Task: estimate the DFT (r2SCAN) result for ReOs [Pnma].
Answer: ΔE_f -0.10 eV per atom

Task: estimate the DFT (r2SCAN) result for orthorhombic Ga₂N₄SiZn [No. 31].
Answer: ΔE_f -0.81 eV per atom

Q: What does DFT (r2SCAN) give for antiperovskite Ca₃GeN?
A: The ΔE_f is -0.87 eV per atom.

Q: What does DFT (r2SCAN) give for rhombohedral Ba₂FHSi₂ [No. 160]?
A: The ΔE_f is -1.35 eV per atom.

Task: estimate the DFT (PBEsol) result for cubic H₈Rh₃ [No. 221].
Answer: ΔE_f -0.10 eV per atom

Task: estimate the r²SCAN+rVV10 result for monoclinic Br₄ClO₃Y [No. 7].
Answer: ΔE_f -0.92 eV per atom

Task: estimate the DFT (r2SCAN) result for cubic OPtSc₃ [No. 221] (without spin polarization).
Answer: ΔE_f -1.86 eV per atom

Task: estimate the DFT (r2SCAN) result for hexagonal Hf₂Ir₃NZr₃ [No. 193].
Answer: ΔE_f -1.14 eV per atom

Task: estimate the DFT (r2SCAN) result for cubic F₆LaLiRb₂ [No. 225].
Answer: ΔE_f -3.52 eV per atom

Task: estimate the DFT (r2SCAN) result for monoclinic C₃Ca₃S [No. 11] (without spin polarization).
Answer: ΔE_f -0.77 eV per atom

Q: What does DFT (r2SCAN) give for monoclinic Na₃O₁₈Rh₉Y₂ [No. 12]?
A: The ΔE_f is -1.51 eV per atom.

Task: estimate the DFT (PBEsol) result for BaCu2In3 [P6/mmm].
Answer: ΔE_f -0.22 eV per atom

Q: What does DFT (r2SCAN) give for orthorhombic F₄N₂O₃Ti₃ [No. 38]?
A: The ΔE_f is -2.80 eV per atom.

Task: estimate the r²SCAN+rVV10 result for orthorhombic BeClN₃ [No. 62].
Answer: ΔE_f -0.43 eV per atom

Q: What does DFT (r2SCAN) give for tetragonal InNbO₆Ti [No. 77]?
A: The ΔE_f is -2.73 eV per atom.

Q: What does DFT (r2SCAN) give for hexagonal GaGeNi₃Zn [No. 187] (without spin polarization)?
A: The ΔE_f is -0.25 eV per atom.